{"formula": "MgMnPd6", "sg": "I4mm", "case": "(100) surface, 3.9 Å film", "xc": "DFT (PBEsol)", "surface energy [J/m2]": 1.80}
{"formula": "zinc-blende AlAs", "sg": "F-43m", "case": "(110) surface, 8.0 Å film", "xc": "PBEsol+SOC", "remark": "doubtful: it includes the strain energy of another functional's geometry", "surface energy [J/m2]": 0.81}
{"formula": "Hf₃Ru₂Pd", "sg": "P4/mmm", "case": "(101) surface, 12.1 Å thick film", "xc": "PET-OMAD-S (machine-learned potential)", "surface energy [J/m2]": 2.24}
{"formula": "KInTe₂", "sg": "I4/mcm", "case": "(100) surface, 4.3 Å thick film", "xc": "hybrid DFT (HSE06)", "surface energy [J/m2]": 0.15}
{"formula": "CaFePN", "sg": "P4/nmm", "case": "(100) surface, 3.6 Å thick film", "xc": "MACE-MPA-0 (machine-learned potential)", "surface energy [J/m2]": 1.51}
{"formula": "MgScPtAu", "sg": "F4̄3m", "case": "(110) surface, 11.5 Å thick film", "xc": "r2SCAN+SOC", "surface energy [J/m2]": 1.21}
{"formula": "TiTaC2", "sg": "P-3m1", "case": "(10-10) surface, 8.9 Å film", "xc": "MS-PBEl", "remark": "doubtful: it includes the strain energy of another functional's geometry", "surface energy [J/m2]": 3.72}
{"formula": "Hf₆In₂N", "sg": "P3̄m1", "case": "(0001) surface, 10.2 Å thick film", "xc": "HISS", "remark": "doubtful: it includes the strain energy of another functional's geometry", "surface energy [J/m2]": 1.91}
{"formula": "Y4SeS2", "sg": "R-3m", "case": "(10-11) surface, 6.6 Å film", "xc": "BEEF-vdW", "remark": "doubtful: it includes the strain energy of another functional's geometry", "surface energy [J/m2]": 1.10}
{"formula": "In3Se2", "sg": "R-3m", "case": "(10-11) surface, 10.5 Å film", "xc": "DFT (r2SCAN)", "surface energy [J/m2]": 0.45}
{"formula": "GaTaO₄", "sg": "I4₁md", "case": "(110) surface, 11.6 Å thick film", "xc": "DFT (r2SCAN)", "surface energy [J/m2]": 1.21}
{"formula": "Pd6Sb2P", "sg": "P-62m", "case": "(10-10) surface, 6.0 Å film", "xc": "r2SCAN+SOC", "remark": "doubtful: it includes the strain energy of another functional's geometry", "surface energy [J/m2]": 0.82}
{"formula": "BaCaPb", "sg": "Pnma", "case": "(100) surface, 8.8 Å thick film", "xc": "PET-OMat-S (machine-learned potential)", "remark": "doubtful: the cell's symmetry or starting geometry may have kept it from a lower structure", "surface energy [J/m2]": 0.59}
{"formula": "Nb₄AuAlC₂", "sg": "P6̄m2", "case": "(112̄0) surface, 4.7 Å thick film", "xc": "PET-OMat-S (machine-learned potential)", "surface energy [J/m2]": 2.25}
{"formula": "In2GaP2Sb", "sg": "I-4m2", "case": "(100) surface, 10.5 Å film", "xc": "DFT-LDA", "remark": "doubtful: it includes the strain energy of another functional's geometry", "surface energy [J/m2]": 0.63}
{"formula": "AgNbSe₃", "sg": "Cmcm", "case": "(100) surface, 6.9 Å thick film", "xc": "GAM", "remark": "doubtful: it includes the strain energy of another functional's geometry", "surface energy [J/m2]": 0.23}